Calculations on the loss of one H atom from adsorbed CH$_3$NHCH to the Ru(10$\bar{1}$1) surface, leaving CH$_3$NHC* and H* with optB88-vdW//rev-vdW-DF2 (remark: not checked against measurements) yield a reaction energy with each species adsorbed separately of -0.52 eV.

With r2SCAN+rVV10//rev-vdW-DF2, we obtain for decomposition of adsorbed MoO(C$_6$H$_6$) to adsorbed MoO and adsorbed C$_6$H$_6$ on the Mo(110) surface (remark: this method puts whole depositions too far uphill) a reaction energy with each species adsorbed separately of 0.33 eV.